CdSn₃O₄ (P4mm) was studied in rev-vdW-DF2, where its calculated band gap equals 0.00 eV.

NiFe₃O₆ (Cmmm) ([001] axis strained uniaxially by -4.5%) was studied in DFT-PBEsol, where its density of states within about 0.2 eV of the Fermi level equals 0.701 states/eV per atom, its spin polarisation near the Fermi level equals -12.50 % and its largest spin moment on one atom equals 2.078 μB.

V3Rh2Pt (P4/mmm) was studied in MS-PBEl, where its energy of formation equals -0.52 eV/atom.

Within SevenNet-l3i5 (machine-learned potential), Al₄ZrNbO₁₀ (Amm2) is found to have an energy of formation of -2.88 eV/atom.

Within SG4, scandium(III) selenide (Sc₂Se₃) (Fddd) ((001) plane strained biaxially by +2%, remaining dimensions unchanged) is found to have an energy relative to the unstrained cell of 6.417 meV/atom and a mean in-plane stress, positive in tension of 2.214 GPa.

Ir₇Pt (Fmm2) ([001] axis strained uniaxially by +1.5%) was studied in DFT-r2SCAN, where its longest distance from Pt to its first shell of neighbours equals 2.771 Å and its mean transverse strain equals -0.412 %.

Within rMS-RPBEl, a 2D sheet of Sn₂SeTe is found to have an electron affinity of 3.27 eV.

Within CHGNet 0.3.0 (machine-learned potential), Li₂Nb₂SeTe₃ (P3m1) (P = 4 GPa) is found to have a shear modulus (Hill average) of 24.44 GPa, a Young's modulus (Hill average) of 64.45 GPa, an elastic constant C11 of 90.69 GPa, an elastic constant C12 of 54.21 GPa, an elastic constant C13 of 43.32 GPa and an elastic constant C33 of 75.72 GPa.

Within DFT-HSE06, K2MgCoH6 (P-3m1) is found to have a lowest optical phonon at the zone centre (negative if imaginary) of 93.61 cm⁻¹.

Within DFT-r2SCAN, Al₂BN₂As (P3m1) is found to have a volume of 12.3 Å³/atom.

Pd₂AuNiSn₄ (P3̄m1) was studied in DFT-r2SCAN, where its density equals 9.827 g/cm³, its mean distance to the nearest neighbour equals 2.676 Å, its lattice constant a equals 4.078 Å, its lattice constant c equals 11.07 Å and its mean distance from the Ni site to its 8 nearest neighbours equals 2.633 Å.

Within DFT-HSE06, wurtzite-stannite Cu2CdGeS4 (Pmn21) (-1% biaxial strain in the (010) plane) is found to have a calculated band gap of 1.84 eV. In the lab, unstrained Cu2CdGeS4 (orthorhombic, Pmn21) shows a band gap of 2.05 eV.

MgBe3Se4 (P-43m) (+1.5% biaxial strain in the (001) plane) was studied in B1WC, where its calculated smallest direct gap equals 3.416 eV, its energy relative to the unstrained cell equals 2.658 meV/atom and its mean in-plane stress, positive in tension equals 1.525 GPa.

Within BLYP, IrGe2 (Fm-3m) is found to have an energy of formation of -0.17 eV/atom.

Within WC, Ga2Al3InN6 (P1) (remark: doubtful: it includes the strain energy of another functional's geometry) is found to have an energy of formation of -0.91 eV/atom.

Within HISS, CsNpCuS₃ (Cmcm) is found to have a net moment of 0.50 μB/atom.